* Cu11Zn3GeS15 (P31m), (10-10) surface: r2SCAN WF 5.46 eV
* Fe3Ni (R-3m, rhombohedral), (24-61)-oriented surface: r2SCAN WF 4.16 eV
* SbTe (Fm-3m), (221) surface: r2SCAN+rVV10 WF 4.44 eV
* TiTaRe2 (Fm-3m), (311) surface: r2SCAN WF 3.96 eV
* Li2MgGa (R-3m, rhombohedral), (01-12)-oriented surface: r2SCAN WF 2.83 eV
* YZrRh (Pnma, orthorhombic), (112)-oriented surface: PBEsol WF 3.56 eV
* rock salt NbC (Fm-3m, cubic), (100)-oriented surface: r2SCAN WF 3.65 eV; vs measured: NbC (Fm-3m): work function = 3.8 eV
* hexagonal Ni3N, (11-22)-oriented surface, spin-paired calculation: r2SCAN WF 4.70 eV
* Sc2Al5Si (P4/mmm, tetragonal), (113)-oriented surface: PBEsol WF 4.10 eV
* V6IrSi (F4_132, cubic), (100)-oriented surface: r2SCAN WF 4.20 eV
* Hf5MoN6 (C2/m, monoclinic), (10-1)-oriented surface: r2SCAN WF 2.22 eV
* Ti3O (R-3c), (11-26) surface: r2SCAN WF 3.31 eV
* CrRh3 (P63/mmc), (20-21) surface: r2SCAN WF 4.76 eV
* Cs8Sb (I4/m, tetragonal), (310)-oriented surface: r2SCAN WF 1.73 eV
* YCoC (Pmmm), (102) surface: r2SCAN WF 2.72 eV
* γ′-Co4N, (111)-oriented surface: r2SCAN WF 5.26 eV
* Sc4Se3S2 (R-3m), (0001) surface: r2SCAN+rVV10 WF 5.39 eV
* ScVCoB6 (P2/m, monoclinic), (11-5)-oriented surface, spin-paired calculation: r2SCAN WF 4.61 eV
* ThBeSi (P6_3/mmc, hexagonal), (11-24)-oriented surface: r2SCAN WF 3.44 eV
* Fe2CoNi (P4/mmm, tetragonal), (110)-oriented surface: r2SCAN WF 4.80 eV
* TaNb2Mo3 (P-3m1, trigonal), (10-14)-oriented surface: r2SCAN WF 3.91 eV
* V2CH (R-3m, rhombohedral), (10-17)-oriented surface: r2SCAN WF 3.78 eV
* D019 Co3Pt, (10-10)-oriented surface: r2SCAN WF 4.96 eV
* TbScSe2 (C2/m, monoclinic), (100)-oriented surface: r2SCAN WF 2.94 eV